hydroxylated monoclinic HfO2(-111), with 2.3 terminal OH and 2.3 bridging OH per nm², surface Hf atom (bonded to 6 O, and to O of the adsorbate; 1.8 Å below the adsorbate-free surface's top heavy atom; one of 2 alike) beside reacted EtCOOH (split into C3H5O2 (on Hf) and H (on O)), coverage 0.76 per nm² / PBEsol ΔSCF on r2SCAN+rVV10 geometries (remark: its lab check passed, but had no case like this; other products may be lower; less sure for a transition metal in a compound) / core-level Hf 4f7/2 binding-energy shift (relative to the substrate's own line): 0.11 eV
silanol-terminated SiO₂ (α-cristobalite, (101) face) with 4.9 single ≡Si–OH sites per nm², Hf atom (in C7H12HfNO2; bonded to 2 O, N and 5 C, and to O of the surface) of the adsorbed product of the step O-Hf(C5H5)(NMe2)2* + H2O2 → O-Hf(C5H5)(NMe2)(OOH)* + HNMe2 (earlier: HfCp(NMe2)3 binds at O-H and loses NMe2 as HNMe2), coverage 0.61 × 10¹⁴ cm⁻² / r2SCAN ΔSCF on r2SCAN+rVV10 geometries (remark: not checked against measurements; the product may have lower forms; less sure for a transition metal in a compound) / core-level Hf 4f7/2 binding-energy shift (relative to Hf bonded to 3 N and 5 C in gaseous HfCp(NMe2)3): 0.98 eV / initial-state part of the Hf 4f7/2 shift (relative to Hf bonded to 3 N and 5 C in gaseous HfCp(NMe2)3): 1.24 eV / final-state (screening) part of the Hf 4f7/2 shift (relative to Hf bonded to 3 N and 5 C in gaseous HfCp(NMe2)3): -0.26 eV